First-principles data

At the r²SCAN level, an O vacancy with added S near the interface of HfO2/SiO2 on Si0.75Ge0.25(001) strained to Si (0.1 Å into the amorphous SiO2 from interface 1, the upper (001) face of Si0.75Ge0.25 against SiO2) (remark: one site in one model; not checked against measurements) shows a sulfur binding energy (positive when bound, relative to the free atom) for a charge-conserving reaction at q = 0 of 3.86 eV, a S binding energy Eb (free-atom reference, EF at the Si0.75Ge0.25 VBM, positive = bound) of 3.86 eV, an energy gain on capture of a neutral S atom from vacuum (Fermi level at the centre of the Si0.75Ge0.25 gap, positive if exothermic) of 3.86 eV and an energy cost of removing the bound S as a free atom with EF at the conduction band edge of Si0.75Ge0.25 of 3.86 eV.
According to HISS, a regular Si-Si bond with added S near the interface of Si4O5N2 on Si(001) (0.1 Å into the amorphous Si4O5N2 from interface 2) (remark: one site in one model; a lower state of another sort isn't counted; the passivant doesn't stay bonded at the defect; includes a wider rearrangement of the stack; not checked against measurements) has a sulfur binding energy (positive when bound, relative to the free atom) for a charge-conserving reaction at q = 0 of 3.52 eV, a binding energy Eb with respect to a free S atom (EF at the Si VBM, Eb > 0 if bound) of 3.52 eV, a BE relative to gas-phase atomic S (EF = (EC + EV)/2 of Si, positive = favorable binding) of 3.52 eV and a BE relative to gas-phase atomic S (EC − EF = 0 in Si, positive = favorable binding) of 3.52 eV.
At the HSE level, an O vacancy with added S near the interface of amorphous SiO2 on amorphous InGaZnO4 (6.4 Å into the amorphous InGaZnO4 from interface 1) (remark: one site in one model; a nearby site is lower; a lower state of another sort isn't counted; a lower structure may be missing; includes a wider rearrangement of the stack; not checked against measurements) shows a sulfur binding energy (positive when bound, relative to the free atom) for a charge-conserving reaction at q = +2 of 2.88 eV.